Simulation summary

At the r²SCAN+DMFT at 600 K, paramagnetic level, Li11Ni13O32 [R32] (double counting: following, bands: r2scan, kelvin: 600) shows a paramagnet's gap by DMFT of 0.0 eV, a mass enhancement by DMFT of 1.07, an electronic heat capacity coefficient γ by DMFT, per formula unit of 49.3 mJ/(mol K²), a paramagnet's largest lasting local moment along one axis by DMFT of 0.05 μB and a largest instantaneous local moment along one axis by DMFT of 1.18 μB.
At the r²SCAN+DMFT at 600 K with a fixed double counting, paramagnetic level, Ti4Mn5NiSi2 [Amm2] (double counting: fixed, bands: r2scan, kelvin: 600) shows a paramagnet's gap by DMFT of 0.0 eV, a paramagnet's largest lasting local moment along one axis by DMFT of 0.80 μB and a largest instantaneous local moment along one axis by DMFT of 2.17 μB.
According to PBEsol+DMFT at 600 K, paramagnetic, NaV6O15 [Cm, No. 8] (double counting: following, bands: pbesol, kelvin: 600) has a paramagnet's gap by DMFT of 0.0 eV, a mass enhancement by DMFT of 1.39, an electronic heat capacity coefficient γ by DMFT, per formula unit of 15.6 mJ/(mol K²), a paramagnet's largest lasting local moment along one axis by DMFT of 0.37 μB and a largest instantaneous local moment along one axis by DMFT of 1.56 μB.
In experiments on Mn3Si (Fm-3m), the band gap is 0 eV (metallic, no gap). According to r²SCAN+DMFT at 600 K with a fixed double counting, paramagnetic, Mn3Si [Pm-3n, No. 223] (double counting: fixed, bands: r2scan, kelvin: 600) has a paramagnet's gap by DMFT of 0.0 eV, a lasting local moment by DMFT of 1.37 μB and a largest instantaneous local moment along one axis by DMFT of 2.40 μB.
According to r²SCAN+DMFT at 600 K with a fixed double counting, paramagnetic, Hf2MoC3 [P-3m1, No. 164] has a paramagnet's gap by DMFT of 0.0 eV, a mass enhancement by DMFT of 1.07, an electronic heat capacity coefficient γ by DMFT, per formula unit of 3.3 mJ/(mol K²), a largest instantaneous local moment along one axis by DMFT of 1.74 μB and a paramagnet's largest lasting local moment along one axis by DMFT of 0.07 μB.
At the PBEsol+DMFT at 600 K with a fixed double counting, paramagnetic level, AlTi3S6 [P-1, No. 2] (double counting: fixed, bands: pbesol, kelvin: 600) shows a paramagnet's gap by DMFT of 0.0 eV, a mass enhancement by DMFT of 1.43, an electronic heat capacity coefficient γ by DMFT, per formula unit of 28.2 mJ/(mol K²), a paramagnet's largest lasting local moment along one axis by DMFT of 0.41 μB and a largest instantaneous local moment along one axis by DMFT of 1.56 μB.
At the PBEsol+DMFT at 600 K with a fixed double counting, paramagnetic level, MoCrAl2Ge2 [C2, No. 5] (double counting: fixed, bands: pbesol, kelvin: 600) shows a paramagnet's gap by DMFT of 0.0 eV, a mass enhancement by DMFT of 2.30, an electronic heat capacity coefficient γ by DMFT, per formula unit of 35.0 mJ/(mol K²), a paramagnet's largest lasting local moment along one axis by DMFT of 1.47 μB and a largest instantaneous local moment along one axis by DMFT of 2.45 μB.
At the PBEsol+DMFT at 600 K with a fixed double counting, paramagnetic level, Ti2SiC [P63/mmc] shows a paramagnet's gap by DMFT of 0.0 eV, a mass enhancement by DMFT of 1.11, an electronic heat capacity coefficient γ by DMFT, per formula unit of 4.9 mJ/(mol K²), an instantaneous local moment by DMFT of 1.57 μB and a lasting local moment by DMFT of 0.09 μB.
At the PBEsol+DMFT at 600 K with a fixed double counting, paramagnetic level, TiCrGe [I4/mmm, No. 139] shows a paramagnet's gap by DMFT of 0.0 eV, a mass enhancement by DMFT of 1.70, an electronic heat capacity coefficient γ by DMFT, per formula unit of 14.5 mJ/(mol K²), an instantaneous local moment by DMFT of 2.22 μB and a lasting local moment by DMFT of 0.90 μB.
According to PBEsol+DMFT at 600 K with J = 0.82 eV and a fixed double counting, paramagnetic, LaMnGa3 [Pm-3m, No. 221] (j: 0.82, double counting: fixed, bands: pbesol, kelvin: 600) has a paramagnet's gap by DMFT of 0.0 eV, a mass enhancement by DMFT of 1.84, an electronic heat capacity coefficient γ by DMFT, per formula unit of 9.9 mJ/(mol K²), a paramagnet's largest lasting local moment along one axis by DMFT of 1.04 μB and a largest instantaneous local moment along one axis by DMFT of 2.24 μB.
At the r²SCAN+DMFT at 600 K with a fixed double counting, paramagnetic level, Fe4CoRh3 [Im-3m, No. 229] (double counting: fixed, bands: r2scan, kelvin: 600) shows a paramagnet's gap by DMFT of 0.0 eV, a paramagnet's largest lasting local moment along one axis by DMFT of 2.70 μB and a largest instantaneous local moment along one axis by DMFT of 2.89 μB.
According to PBEsol+DMFT at 600 K with a fixed double counting, paramagnetic, η-Mo3Mn3C (double counting: fixed, bands: pbesol, kelvin: 600) has a paramagnet's gap by DMFT of 0.0 eV, a mass enhancement by DMFT of 2.30, an electronic heat capacity coefficient γ by DMFT, per formula unit of 37.1 mJ/(mol K²), a paramagnet's largest lasting local moment along one axis by DMFT of 1.38 μB and a largest instantaneous local moment along one axis by DMFT of 2.51 μB.
At the r²SCAN+DMFT at 600 K with a fixed double counting, paramagnetic level, Cr3Mn2 [I4/mmm] (double counting: fixed, bands: r2scan, kelvin: 600) shows a paramagnet's gap by DMFT of 0.0 eV.
At the r²SCAN+DMFT at 600 K with a fixed double counting, paramagnetic level, MnPd5Pt3 [P31m, No. 157] (double counting: fixed, bands: r2scan, kelvin: 600) shows a paramagnet's gap by DMFT of 0.0 eV, a paramagnet's largest lasting local moment along one axis by DMFT of 4.10 μB and a largest instantaneous local moment along one axis by DMFT of 4.18 μB.
At the r²SCAN+DMFT at 600 K with a fixed double counting, paramagnetic level, FeRhAl2 [I4/mmm, No. 139] (double counting: fixed, bands: r2scan, kelvin: 600) shows a paramagnet's gap by DMFT of 0.0 eV, a paramagnet's largest lasting local moment along one axis by DMFT of 0.60 μB and a largest instantaneous local moment along one axis by DMFT of 1.67 μB.
According to r²SCAN+DMFT at 600 K with a fixed double counting, paramagnetic, Fe6CoRh2 [I4/mmm] (double counting: fixed, bands: r2scan, kelvin: 600) has a paramagnet's gap by DMFT of 0.0 eV, a paramagnet's largest lasting local moment along one axis by DMFT of 2.40 μB and a largest instantaneous local moment along one axis by DMFT of 2.69 μB.
According to PBEsol+DMFT at 600 K with U = 5.2 eV, paramagnetic, Mg2V3S5 [C2/c, No. 15] (u: 5.2, double counting: following, bands: pbesol, kelvin: 600) has a paramagnet's gap by DMFT of 1.5 eV, a paramagnet's largest lasting local moment along one axis by DMFT of 2.92 μB and a largest instantaneous local moment along one axis by DMFT of 3.05 μB.
According to PBEsol+DMFT at 600 K with a fixed double counting, paramagnetic, MoMn5C3 [Cm, No. 8] (double counting: fixed, bands: pbesol, kelvin: 600) has a paramagnet's gap by DMFT of 0.0 eV, a paramagnet's largest lasting local moment along one axis by DMFT of 1.93 μB and a largest instantaneous local moment along one axis by DMFT of 2.65 μB.
According to PBEsol+DMFT at 600 K with a fixed double counting, paramagnetic, Ti4FeC3 [Pmma, No. 51] (double counting: fixed, bands: pbesol, kelvin: 600) has a paramagnet's gap by DMFT of 0.0 eV, a mass enhancement by DMFT of 1.84, an electronic heat capacity coefficient γ by DMFT, per formula unit of 18.7 mJ/(mol K²), a paramagnet's largest lasting local moment along one axis by DMFT of 1.31 μB and a largest instantaneous local moment along one axis by DMFT of 2.19 μB.
According to PBEsol+DMFT at 600 K with a fixed double counting, paramagnetic, HfTiMn4 [Cmc2_1, No. 36] (double counting: fixed, bands: pbesol, kelvin: 600) has a paramagnet's gap by DMFT of 0.0 eV, a mass enhancement by DMFT of 2.43, an electronic heat capacity coefficient γ by DMFT, per formula unit of 63.9 mJ/(mol K²), a paramagnet's largest lasting local moment along one axis by DMFT of 1.40 μB and a largest instantaneous local moment along one axis by DMFT of 2.50 μB.
At the r²SCAN+DMFT at 600 K, paramagnetic level, MnTh2N3 [Immm] (double counting: following, bands: r2scan, kelvin: 600) shows a paramagnet's gap by DMFT of 0.0 eV, a paramagnet's largest lasting local moment along one axis by DMFT of 1.57 μB and a largest instantaneous local moment along one axis by DMFT of 2.33 μB.
At the PBEsol+DMFT at 600 K with a fixed double counting, paramagnetic level, CoRu2 [P-3m1, No. 164] (double counting: fixed, bands: pbesol, kelvin: 600) shows a paramagnet's gap by DMFT of 0.0 eV, a mass enhancement by DMFT of 1.84, an electronic heat capacity coefficient γ by DMFT, per formula unit of 19.4 mJ/(mol K²), a paramagnet's largest lasting local moment along one axis by DMFT of 0.70 μB and a largest instantaneous local moment along one axis by DMFT of 1.63 μB.
According to PBEsol+DMFT at 600 K with a fixed double counting, paramagnetic, CsFe2P4 [Fddd, No. 70] (double counting: fixed, bands: pbesol, kelvin: 600) has a paramagnet's gap by DMFT of 0.0 eV, a mass enhancement by DMFT of 2.23, an electronic heat capacity coefficient γ by DMFT, per formula unit of 37.7 mJ/(mol K²), a paramagnet's largest lasting local moment along one axis by DMFT of 1.16 μB and a largest instantaneous local moment along one axis by DMFT of 2.08 μB.
At the PBEsol+DMFT at 600 K with a fixed double counting, paramagnetic level, LaCoC [P4_2/mmc, No. 131] (double counting: fixed, bands: pbesol, kelvin: 600) shows a paramagnet's gap by DMFT of 0.0 eV, a mass enhancement by DMFT of 2.53, an electronic heat capacity coefficient γ by DMFT, per formula unit of 23.0 mJ/(mol K²), a paramagnet's largest lasting local moment along one axis by DMFT of 0.76 μB and a largest instantaneous local moment along one axis by DMFT of 1.57 μB.